the reaction Si(CH3)(N(C(CH3)(NCH3))(CH3))* → Me-amd* + SiCH3* on Cu(111) (Me-amd: N,N'-dimethylacetamidinate) was studied in RPBE//rev-vdW-DF2, where its activation barrier from the adsorbed reactant equals 0.53 eV.